[r2SCAN] VN (vanadium nitride) (P-6m2), Cd_V, rich limits from the elemental reference phases or the onset of spontaneous vacancy formation, neglecting secondary compound phases (remark: not checked against measurements; a structure wasn't relaxed in its final electronic state): heat of solution of bulk cadmium at the V-rich limit = 7.10 eV, heat of solution of bulk cadmium at the N-rich limit = 4.39 eV
[HSE06-D3(BJ)//r²SCAN+rVV10 with a ωB97M-V cluster correction] amorphous SiO2 functionalized with Si-CH3 at 4.1 groups per nm², etch step (*O)2Si(CH3)2 + HF(g) + NH3(g) → (*O)SiF(CH3)2 + *OH + NH3(g) (HF breaking the Si-O back bond, with NH3 as the proton's relay), central Si with r(Si–O) = 1.64, 1.65 Å and r(Si–C) = 1.84, 1.85 Å before reaction, scissile bond 1.64 Å, A_cell = 1.45 nm² (remark: not checked against measurements; a better way to the gas may need less; may include the release of crowding strain; one patch of a glass that a learned potential made; one site of one small amorphous model): desorption energy of the gas-phase product = 0.61 eV
[ωB97X-D3(BJ)] gaseous ScF3: μ = 0.05 D
[LAK on r²SCAN geometries] amorphous In-Ga mixed oxide with a molar In-to-Ga ratio of 3:1, O atom (bonded to 2 In and 1 Ga; to 3 In and 1 Ga without the defect; 2.79 Å from the defect) at an O vacancy holding two H (charge 0; as two H on metals; the missing O was bonded to 2 In and 2 Ga; nearest metals Ga at 1.8 Å, In at 2.3 Å, Ga at 2.5 Å, In at 2.6 Å and Ga at 3.5 Å) (remark: such values missed their lab check; a learned potential made the glass): electric quadrupole coupling constant C_Q of the O-17 nucleus = 4.64 MHz